DFT results

The band of the N-C stretch of CH3 bonded to N (mixed with the skeletal bend at Hf bonded to three N and two O; N-C stretch of CH2 bonded to C and N; one mode per cell) at the reacting site after the step O-H* + Hf(NEtMe)4 → O-Hf(NEtMe)3* + HNEtMe on α-cristobalite SiO2(101) with 4.9 single silanols per nm² (1.6 nm² cell) was studied in r2SCAN+rVV10 (remark: the product may have lower forms), where its mean length of the stretching bonds equals 1.451 Å, its Cartesian force constant between the bond's two atoms (along the bond) equals 20.0 eV/Å² and its share of the named motion in the band equals 31 %.